DFT results

lanthanum palladium zinc silicide (LaPdZn2Si) (I4mm) by MACE-MPA-0 (machine-learned potential) -> elastic modulus C44 38.13 GPa, Poisson's ratio νH in the Hill approximation 0.333, speed of sound (longitudinal, polycrystalline) 4.119 km s⁻¹, aggregate shear-wave velocity VS 2.060 km s⁻¹, Debye characteristic temperature from elastic data 257.0 K
Hf2SnSTe3Se2 (P1) by rVV10 -> E_f -0.8 eV per atom
ordered K2Sn0.5Ge0.5SeTe (Pm) by DFT-PBEsol -> static relative permittivity 14
MgTiO3 (Cmcm) by DFT-r2SCAN -> reciprocal of the direction-averaged inverse hole effective mass 0.789 m₀